Simulation summary

Pd4ZnAl3 (space group R3), (3-1-21) surface; DFT (r2SCAN); surface energy per unit area: 1.53 J/m^2
SiAsH (space group R3m), (11-26) surface; r²SCAN+rVV10; surface energy per unit area: 0.67 J/m^2